crystal & symmetry & system & functional & computed band gap E$_g$ [eV] \\
\hline
Y6Zn2AlIn3 & I4mm & - & DFT-PBEsol & 0.0 \\
Zn$_5$STe$_4$ & R3m, no. 160 & sheared by +3.38% between the [11$\bar{2}$0] and [0001] axes & r2SCAN+SOC & 0.7 \\
Mo$_2$Ti$_3$Mn & R$\bar{3}$m, no. 166 & in the unit cell of Ta$_2$Ti$_3$Mn & SCAN+rVV10 & 0.0 \\
Sc3ZrCu2 & P4/mmm & +1.2% biaxial strain in the (001) plane & DFT-HSE06 & 0.0 \\
La$_5$YAu$_4$Li$_2$ & I4mm, no. 107 & - & DFT-HSE06 & 0.0 \\
InGa$_3$P$_4$ & P3m1, no. 156 & in the unit cell of InGa$_3$As$_4$ & DFT-HSE06 & 1.2 \\
Al$_2$GaB$_2$P$_5$ & Cm, no. 8 & - & DFT-HSE06 & 1.2 \\
Ba$_3$MgO$_4$ & Pmmm, no. 47 & - & DFT-PBEsol & 1.5 \\